[harmonic transition-state theory on RPBE//rev-vdW-DF2] splitting of surface-bound Si2H6 into 2 surface-bound SiH3 fragments on molybdenum(110) with a pre-existing oxygen coverage of 8.0 atoms per nm², surface cell area 1.12 nm² (remark: the layer rearranges into a higher form than its reference, and a lower one may exist; an adsorbate has partly split; an adsorbed state may be short-lived; it may split as it lands): log10 of the forward rate constant in s⁻¹ (200 °C) = 7.4, log10 of the forward rate constant in s⁻¹ (300 °C) = 8.4, log10 of the forward rate constant in s⁻¹ (400 °C) = 9.1